DFT results

Formula	System	Theory	Remark	Lowest principal value of the saddle's elastic dipole less the ground state's orientation average (positive if it expands the crystal) [eV]	Middle principal value of the saddle's elastic dipole less the ground state's orientation average (positive if it expands the crystal) [eV]	Highest principal value of the saddle's elastic dipole less the ground state's orientation average (positive if it expands the crystal) [eV]
α-GaN	Al interstitial migration, path: the lowest for long-range travel within one plane, charge +1	DFT (PBEsol)	a rival form or path lies close; not checked against measurements	-6.8	0.5	8.2